Simulation summary

When La2O4Pt (Cmce) is calculated with r2SCAN with spin–orbit coupling (remark: The undoped crystal's own electrons and holes change the coefficient by 10 μV/K or more up to 10¹⁸ per cm³ at 600 K and up to 10²⁰ at 900 K, and the second set's often at heavier doping and lower temperature too. Those values, of which some even have their sign reversed, hang on the gap, and on giving electrons and holes the same relaxation time. r2SCAN usually makes a gap too narrow. HSE06 gives these bands a gap of 1.76 eV), the undoped electrical conductivity over relaxation time at 600 K is 0.014 ×10¹⁸ per Ω m s and the undoped electrical conductivity over relaxation time at 900 K is 0.26 ×10¹⁸ per Ω m s. We ran r²SCAN on c-zirconium(IV) nitride (I-43d) (remark: signs depend on the cell's orientation) and found that its Pockels tensor component r41 (electronic part) is -0.13 pm/V. When free holes in GeKNO (Pca21) is calculated with r2SCAN with spin–orbit coupling, the S (300 K, doping 1e+18 cm⁻³) is 663 uV/K, the S (300 K, doping 1e+19 cm⁻³) is 465 uV/K, the S (300 K, doping 1e+20 cm⁻³) is 272 uV/K and the S (300 K, doping 1e+21 cm⁻³) is 111 uV/K. When Nb2Al (P42/mnm) is calculated with r²SCAN, the one-dimensional rms displacement of Nb atoms at 298 K is 0.064 Å and the one-dimensional rms displacement of Al atoms at 298 K is 0.070 Å. We ran r2SCAN+rVV10 on ordered SrSe0.8S0.2 (I4/mmm) (at T = 600 K) and found that its κ_ph is 4.7 W/(m K), its κ_L (isotopically pure) is 4.8 W/(m K), its lattice thermal conductivity at a grain size of 100 nm is 3.5 W/(m K), its phonon thermal diffusivity D_ph is 3.4 mm²/s, its isochoric volumetric heat capacity is 1.38 MJ/(m³ K) and its anharmonic phonon line width in % of frequency (heat-capacity-weighted average) is 2.4. We ran r2SCAN and r2SCAN+rVV10 on ordered W0.5Mo0.5Se2 (P-3m1) and found that its static k value is 12.5. We ran r2SCAN and r2SCAN+rVV10 on BiScSe3 (R3m) (remark: signs depend on the cell's orientation) and found that its ionic part of the EO coefficient r33 is 8.84 pm/V, its ionic part of the EO coefficient r22 is -5.80 pm/V, its ionic part of the EO coefficient r51 is -3.99 pm/V and its ionic part of the EO coefficient r13 is 0.76 pm/V. We ran r2SCAN with spin–orbit coupling on free holes in AsBa2GaSn (P21/m) (remark: The undoped crystal's own electrons and holes change the coefficient by 10 μV/K or more up to 10¹⁹ per cm³ at 300 K, up to 10²⁰ at 600 K and up to 10²⁰ at 900 K, and the second set's often at heavier doping and lower temperature too. Those values hang on the gap, and on giving electrons and holes the same relaxation time. r2SCAN usually makes a gap too narrow. HSE06 gives these bands a gap of 0.22 eV) and found that its peak thermoelectric power factor per relaxation time at 300 K for a thermopower magnitude of 100 μV/K or more is 4.1 ×10¹⁰ W/(m K² s). We ran r²SCAN on ordered CaSe0.5S0.5 (R-3m) and found that its static k value is 11.0. When Ba2AgO2F (R-3m) is calculated with r²SCAN, the electronic dielectric constant is 3.47, the ionic dielectric constant is 7.20, the refractive index n is 1.86, the birefringence δ is 0.085, the sub-bandgap reflectance is 0.091 and the electronic polarizability is 14.6 Å³ per formula unit. When In2MoO6 (P42/mnm) is calculated with r²SCAN, the static k value is 39.1. When free holes in Br2PdSe6 (P-1) is calculated with r2SCAN with spin–orbit coupling (remark: The undoped crystal's own electrons and holes change the coefficient by 10 μV/K or more up to 10¹⁹ per cm³ at 900 K, and the second set's often at heavier doping and lower temperature too. Those values hang on the gap, and on giving electrons and holes the same relaxation time. r2SCAN usually makes a gap too narrow. HSE06 gives these bands a gap of 1.60 eV), the maximum PF/τ at 300 K is 5.4 ×10¹⁰ W/(m K² s), the maximum PF/τ at 600 K is 14 ×10¹⁰ W/(m K² s) and the maximum PF/τ at 900 K is 22 ×10¹⁰ W/(m K² s). When AgLa3S7Sn (P63) is calculated with r²SCAN, the frequency of the most intense Raman mode is 340 cm⁻¹, the area fraction of the most intense Raman line in per cent is 41, the scattering efficiency of the most intense Raman band is 1900 ×10⁻⁹ per cm per sr, the Raman efficiency (total) is 4600 ×10⁻⁹ per cm per sr and the average high-frequency dielectric constant ε_∞ is 6.81. We ran r2SCAN with spin–orbit coupling on mobile electrons in SrSi2-type barium disilicide (remark: The undoped crystal's own electrons and holes change the coefficient by 10 μV/K or more up to 10¹⁹ per cm³ at 300 K, up to 10²⁰ at 600 K and up to 10²¹ at 900 K, and the second set's often at heavier doping and lower temperature too. Those values, of which some even have their sign reversed, hang on the gap, and on giving electrons and holes the same relaxation time. r2SCAN usually makes a gap too narrow. HSE06 gives these bands a gap of 0.36 eV) and found that its S (300 K, doping 1e+18 cm⁻³) is 71 uV/K, its S (300 K, doping 1e+19 cm⁻³) is -350 uV/K, its S (300 K, doping 1e+20 cm⁻³) is -220 uV/K and its S (300 K, doping 1e+21 cm⁻³) is -77 uV/K. When F6MgO2V2 (P1) (at T = 600 K) is calculated with r2SCAN+U, the lattice thermal conductivity κ_L in the a direction is 2.2 W/(m K), the κ_ph ∥ b is 2.3 W/(m K) and the lattice thermal conductivity along the c axis is 1.5 W/(m K). When Ba2S5ScY (Cmc21) is calculated with r2SCAN+rVV10, the c_v at 298 K is 0.366 J/g·K.